a-InGaZnO (In:Ga:Zn = 2:1:1), Zn atom (neighbours O at 2.01, 2.09, 2.11, 2.16, 2.19 and 2.22 Å; nearest metal In at 2.99 Å), defect-free, melt-quenched sample 2 by HSE06 ΔSCF on r²SCAN geometries (remark: not checked against measurements; a learned potential made the glass) -> core-level Zn 2p binding-energy shift (relative to its element's mean in the defect-free film) -0.29 eV
amorphous InGaZnO4 of low density (5.24 g/cm³), Zn atom (with a share of the trapped electrons; neighbours O at 1.98, 1.99 and 2.02 Å; nearest metal In at 2.66 Å; 4.3 Å from the defect) at interstitial H (charge -1; as a hydroxyl; nearest metals Ga at 2.5 Å, In at 2.6 Å, In at 2.9 Å, Ga at 2.9 Å and In at 3.0 Å) by LAK ΔSCF on r²SCAN geometries (remark: not checked against measurements; a learned potential made the glass; metals trap two of the electrons, and in HSE06 such forms are almost never as stable as charge +1; includes a lasting rearrangement of the glass; without the cell's charged background, about 0.2 eV higher per unit of positive charge) -> core-level Zn 2p binding-energy shift (relative to its element's mean in the defect-free film) 0.01 eV
a-InGaZnO (In:Ga:Zn = 1:3:2), Zn atom (with a share of the trapped electrons; neighbours O at 1.92, 2.04 and 2.10 Å; nearest metal In at 2.52 Å; 4.68 Å from the defect) at an O vacancy holding one H (charge -1; as H on metal; the missing O was bonded to 1 In, 1 Ga and 2 Zn; nearest metals Ga at 1.5 Å, Zn at 1.9 Å, Zn at 2.6 Å, In at 2.7 Å and Ga at 3.6 Å) by LAK ΔSCF on r²SCAN geometries (remark: not checked against measurements; a learned potential made the glass; it may ionize in a larger cell; metals trap two of the electrons, and in HSE06 such forms are almost never as stable as charge +1; without the cell's charged background, about 0.2 eV higher per unit of positive charge) -> core-level Zn 2p binding-energy shift (relative to its element's mean in the defect-free film) -0.44 eV
a-InGaZnO (In:Ga:Zn = 4:2:3), Zn atom (neighbours O at 1.95, 1.95, 1.98 and 1.99 Å; nearest metal Zn at 2.75 Å; 3.22 Å from the defect) at an O vacancy (charge +2; the missing O was bonded to 1 In, 2 Ga and 1 Zn; nearest metals In at 2.2 Å, Ga at 2.2 Å, Ga at 2.4 Å, Zn at 3.1 Å and Ga at 3.2 Å) by HSE06 ΔSCF on r²SCAN geometries (remark: not checked against measurements; a learned potential made the glass; the structure isn't a minimum in HSE06; without the cell's charged background, about 0.2 eV higher per unit of positive charge) -> core-level Zn 2p binding-energy shift (relative to its element's mean in the defect-free film) -0.24 eV
amorphous Ga-Zn oxide (Ga:Zn = 1:5), Zn atom (neighbours O at 1.84, 1.90 and 1.92 Å; nearest metal Zn at 2.97 Å), defect-free, quenched sample 2 by r²SCAN ΔSCF (remark: not checked against measurements; a learned potential made the glass) -> core-level Zn 2p binding-energy shift (relative to its element's mean in the defect-free film) 0.44 eV
amorphous Al2O3 on amorphous InGaZnO4, Zn atom (bonded to 4 O at 1.91 to 2.21 Å; 3.9 Å from the defect's centre; 1.8 Å into the amorphous InGaZnO4 from the interface) at an O vacancy with added 2 H (charge +4; 1.8 Å into the amorphous InGaZnO4 from the interface) in a stack by HSE06 ΔSCF (remark: atoms' shifts narrowly missed their lab check; one small model of the interface; includes a wider rearrangement of the stack; atoms move off their sites; the passivant doesn't stay bonded at the defect; the defect has rebonded away from its first site) -> core-level Zn 2p binding-energy shift (relative to the mean line inside the amorphous InGaZnO4 without the defect) 1.18 eV
amorphous In-Ga-Zn oxide (In:Ga:Zn = 3:1:2), Zn atom (neighbours O at 1.87, 1.92, 2.02 and 2.05 Å; nearest metal In at 2.92 Å), defect-free, quenched sample 6 by HSE06 ΔSCF on r²SCAN geometries (remark: not checked against measurements; a learned potential made the glass) -> core-level Zn 2p binding-energy shift (relative to its element's mean in the defect-free film) 0.31 eV
amorphous In-Zn oxide (In:Zn = 1:3), Zn atom (neighbours O at 1.90, 1.95, 2.03 and 2.13 Å; nearest metal Zn at 2.71 Å; 2.55 Å from the defect) at interstitial H (charge +1; as a hydroxyl; nearest metals Zn at 2.5 Å, Zn at 2.5 Å, Zn at 2.6 Å, Zn at 2.6 Å and Zn at 2.6 Å) by HSE06 ΔSCF on r²SCAN geometries (remark: not checked against measurements; a learned potential made the glass; includes a lasting rearrangement of the glass; without the cell's charged background, about 0.2 eV higher per unit of positive charge) -> core-level Zn 2p binding-energy shift (relative to its element's mean in the defect-free film) 0.47 eV
amorphous In-Zn oxide (In:Zn = 1:1), Zn atom (with a share of the trapped electrons; neighbours O at 2.01, 2.03 and 2.04 Å; nearest metal Zn at 2.71 Å; 4.76 Å from the defect) at interstitial H (charge -1; as a hydroxyl; nearest metals In at 2.6 Å, In at 2.7 Å, In at 2.7 Å, Zn at 2.9 Å and Zn at 3.1 Å) by r²SCAN ΔSCF (remark: not checked against measurements; a learned potential made the glass; metals trap two of the electrons, and in HSE06 such forms are almost never as stable as charge +1; includes a lasting rearrangement of the glass; without the cell's charged background, about 0.2 eV higher per unit of positive charge) -> core-level Zn 2p binding-energy shift (relative to its element's mean in the defect-free film) 0.21 eV
In-Zn-O in the amorphous phase (In:Zn at. ratio 1:5), Zn atom (neighbours O at 1.90, 2.01, 2.02 and 2.11 Å; nearest metal Zn at 2.79 Å), defect-free, melt-quenched sample 1 by LAK ΔSCF on r²SCAN geometries (remark: not checked against measurements; a learned potential made the glass) -> core-level Zn 2p binding-energy shift (relative to its element's mean in the defect-free film) 0.27 eV
wurtzite zinc oxide (space group P63mc, no. 186), Zn vacancy neighboring an O vacancy, charge 0, atom: Zn with 4 O at 1.89 to 2.02 Å, 3.1 Å from the defect by r²SCAN ΔSCF (remark: such values missed their lab check, which had only other elements) -> core-level Zn 2p binding-energy shift (relative to the perfect crystal) -0.47 eV, initial-state part of the Zn 2p shift (relative to the perfect crystal) -0.44 eV, final-state (screening) part of the Zn 2p shift (relative to the perfect crystal) -0.03 eV
a-InGaZnO (In:Ga:Zn = 2:1:3), Zn atom (neighbours O at 1.89, 1.90, 1.98 and 2.16 Å; nearest metal Zn at 3.00 Å), defect-free, melt-quenched sample 1 by HSE06 ΔSCF on r²SCAN geometries (remark: not checked against measurements; a learned potential made the glass) -> core-level Zn 2p binding-energy shift (relative to its element's mean in the defect-free film) -0.05 eV
amorphous In-Ga-Zn oxide (In:Ga:Zn = 5:1:3), Zn atom (with a share of the trapped electrons; neighbours O at 1.98, 2.02 and 2.09 Å; nearest metal In at 2.64 Å; 2.36 Å from the defect) at interstitial H (charge -1; as a hydroxyl; nearest metals Zn at 2.4 Å, Zn at 2.5 Å, In at 2.5 Å, In at 2.9 Å and In at 3.3 Å) by LAK ΔSCF on r²SCAN geometries (remark: not checked against measurements; a learned potential made the glass; it may ionize in a larger cell; metals trap two of the electrons, and in HSE06 such forms are almost never as stable as charge +1; includes a lasting rearrangement of the glass; without the cell's charged background, about 0.2 eV higher per unit of positive charge) -> core-level Zn 2p binding-energy shift (relative to its element's mean in the defect-free film) -0.11 eV
amorphous SiO2 on amorphous InGaZnO4, Zn atom (bonded to 4 O at 1.94 to 2.00 Å; 4.1 Å from the defect's centre; 3.1 Å into the amorphous InGaZnO4 from the interface) at a Ga vacancy with added H (charge -2; 2.9 Å into the amorphous InGaZnO4 from the interface) in a stack by r²SCAN ΔSCF on HSE06 geometries (remark: atoms' shifts narrowly missed their lab check; one small model of the interface; includes a wider rearrangement of the stack) -> core-level Zn 2p binding-energy shift (relative to the mean line inside the amorphous InGaZnO4 without the defect) -0.45 eV
Ga-Zn-O in the amorphous phase (Ga:Zn at. ratio 1:1), Zn atom (with a share of the trapped electrons; neighbours O at 1.99 and 2.01 Å; nearest metal Ga at 2.41 Å; 2.21 Å from the defect) at an O vacancy holding one H (charge -1; as H on metal; the missing O was bonded to 2 Ga and 2 Zn; nearest metals Zn at 1.9 Å, Ga at 2.1 Å, Ga at 2.1 Å, Zn at 2.2 Å and Zn at 3.2 Å) by HSE06 ΔSCF on r²SCAN geometries (remark: not checked against measurements; a learned potential made the glass; metals trap two of the electrons, and in HSE06 such forms are almost never as stable as charge +1; without the cell's charged background, about 0.2 eV higher per unit of positive charge) -> core-level Zn 2p binding-energy shift (relative to its element's mean in the defect-free film) 0.21 eV
HfO2 on In3GaZn2O8 (both amorphous), Zn atom (bonded to 3 O at 1.90 to 1.92 Å; 2.4 Å into the amorphous In3GaZn2O8 from the interface) in a stack by r²SCAN ΔSCF on HSE06 geometries (remark: atoms' shifts narrowly missed their lab check; one small model of the interface) -> core-level Zn 2p binding-energy shift (relative to the mean line inside the amorphous In3GaZn2O8) 0.75 eV
a-InGaZnO (In:Ga:Zn = 1:1:4), Zn atom (with a share of the trapped electrons; neighbours O at 1.94, 2.02 and 2.26 Å; nearest metal Ga at 2.62 Å; 1.51 Å from the defect) at an O vacancy (charge 0; the missing O was bonded to 1 In, 1 Ga and 1 Zn; nearest metals Ga at 1.4 Å, Zn at 1.5 Å, In at 2.8 Å, Ga at 3.3 Å and Zn at 3.5 Å) by r²SCAN ΔSCF (remark: not checked against measurements; a learned potential made the glass) -> core-level Zn 2p binding-energy shift (relative to its element's mean in the defect-free film) -0.04 eV
a-InGaZnO (In:Ga:Zn = 1:3:6), Zn atom (with a share of the trapped electrons; neighbours O at 1.97, 1.98 and 2.02 Å; nearest metal Zn at 2.34 Å; 3.72 Å from the defect) at interstitial H (charge -1; as a hydroxyl; nearest metals Zn at 2.4 Å, Zn at 2.5 Å, Ga at 2.8 Å, Ga at 2.9 Å and Zn at 2.9 Å) by LAK ΔSCF on r²SCAN geometries (remark: not checked against measurements; a learned potential made the glass; it may ionize in a larger cell; metals trap two of the electrons, and in HSE06 such forms are almost never as stable as charge +1; without the cell's charged background, about 0.2 eV higher per unit of positive charge) -> core-level Zn 2p binding-energy shift (relative to its element's mean in the defect-free film) -1.17 eV
amorphous Ga-Zn oxide (Ga:Zn = 5:1), Zn atom (with a share of the trapped electrons; neighbours O at 2.03, 2.03 and 2.04 Å; nearest metal Ga at 2.40 Å; 2.83 Å from the defect) at interstitial H (charge -1; as a hydroxyl; nearest metals Ga at 2.4 Å, Ga at 2.6 Å, Ga at 2.6 Å, Ga at 2.8 Å and Zn at 2.8 Å) by r²SCAN ΔSCF (remark: not checked against measurements; a learned potential made the glass; it may ionize in a larger cell; metals trap two of the electrons, and in HSE06 such forms are almost never as stable as charge +1; includes a lasting rearrangement of the glass; without the cell's charged background, about 0.2 eV higher per unit of positive charge) -> core-level Zn 2p binding-energy shift (relative to its element's mean in the defect-free film) -0.29 eV
a-InGaZnO (In:Ga:Zn = 2:2:1), Zn atom (neighbours O at 1.92, 1.98, 2.01 and 2.49 Å; H at 1.68 Å; nearest metal Ga at 2.87 Å; 1.68 Å from the defect) at interstitial H (charge -1; as H on metal; nearest metals Zn at 1.7 Å, Ga at 1.7 Å, Ga at 3.1 Å, Ga at 3.4 Å and Zn at 3.5 Å) by LAK ΔSCF on r²SCAN geometries (remark: not checked against measurements; a learned potential made the glass; usually not the lowest form at this charge; without the cell's charged background, about 0.2 eV higher per unit of positive charge) -> core-level Zn 2p binding-energy shift (relative to its element's mean in the defect-free film) -0.12 eV
Ga-Zn-O in the amorphous phase (Ga:Zn at. ratio 2:1), Zn atom (with a share of the trapped electrons; neighbours O at 1.83 and 2.14 Å; nearest metal Ga at 2.35 Å; 1.29 Å from the defect) at an O vacancy (charge 0; the missing O was bonded to 1 Ga and 2 Zn; nearest metals Zn at 1.3 Å, Ga at 1.8 Å, Zn at 2.8 Å, Ga at 3.0 Å and Zn at 3.1 Å) by r²SCAN ΔSCF (remark: not checked against measurements; a learned potential made the glass; includes a lasting rearrangement of the glass) -> core-level Zn 2p binding-energy shift (relative to its element's mean in the defect-free film) 0.03 eV
amorphous In-Ga-Zn oxide (In:Ga:Zn = 2:1:2), Zn atom (neighbours O at 1.93, 1.97 and 2.01 Å; H at 1.62 Å; nearest metal Zn at 3.00 Å; 1.62 Å from the defect) at interstitial H (charge -1; as H on metal; nearest metals Zn at 1.6 Å, In at 2.1 Å, Zn at 2.5 Å, Ga at 2.5 Å and Zn at 3.2 Å) by HSE06 ΔSCF on r²SCAN geometries (remark: not checked against measurements; a learned potential made the glass; usually not the lowest form at this charge; includes a lasting rearrangement of the glass; without the cell's charged background, about 0.2 eV higher per unit of positive charge) -> core-level Zn 2p binding-energy shift (relative to its element's mean in the defect-free film) -0.35 eV
a-InGaZnO (In:Ga:Zn = 1:2:1), Zn atom (neighbours O at 1.92, 1.92, 2.08 and 2.09 Å; nearest metal In at 3.21 Å; 2.5 Å from the defect) at interstitial H (charge +1; as a hydroxyl; nearest metals Zn at 2.5 Å, Zn at 2.5 Å, Zn at 2.5 Å, Ga at 3.2 Å and Ga at 3.2 Å) by LAK ΔSCF on r²SCAN geometries (remark: not checked against measurements; a learned potential made the glass; without the cell's charged background, about 0.2 eV higher per unit of positive charge) -> core-level Zn 2p binding-energy shift (relative to its element's mean in the defect-free film) 0.37 eV
amorphous In-Ga-Zn oxide (In:Ga:Zn = 2:3:1), Zn atom (neighbours O at 1.93, 2.12 and 2.18 Å; H at 1.56 Å; nearest metal Ga at 3.01 Å; 1.56 Å from the defect) at interstitial H (charge -1; as H on metal; nearest metals Zn at 1.6 Å, Ga at 2.6 Å, Ga at 2.7 Å, Ga at 3.1 Å and Ga at 3.1 Å) by HSE06 ΔSCF on r²SCAN geometries (remark: not checked against measurements; a learned potential made the glass; usually not the lowest form at this charge; without the cell's charged background, about 0.2 eV higher per unit of positive charge) -> core-level Zn 2p binding-energy shift (relative to its element's mean in the defect-free film) 0.12 eV